Computed values

Calculations on a fluorine interstitial defect in Pd3Te4 in C2/m with r2SCAN yield an interstitial fluorine binding energy of 1.64 eV, a relaxation volume Ω_rel of an interstitial fluorine atom of 12.1 Å3 and a net cell magnetic moment change ΔM for one added F atom of 0.00 μB.